Calculated properties

Formula, Case, Theory, Remark, Nuclear quadrupole coupling constant C_Q of ¹⁷O [MHz], ηQ
amorphous InGaZnO4 (cooled at 3 K/ps), "O atom (bonded to 1 Ga and 3 Zn; 3.76 Å from the defect) at interstitial H (charge -1; as a hydroxyl; nearest metals In at 2.5 Å, In at 2.5 Å, In at 2.7 Å, Zn at 2.8 Å and Zn at 2.8 Å)", r²SCAN, "such values missed their lab check; a learned potential made the glass; it may ionize in a larger cell; metals trap two of the electrons, and in HSE06 such forms are almost never as stable as charge +1; includes a lasting rearrangement of the glass", 2.54, 0.76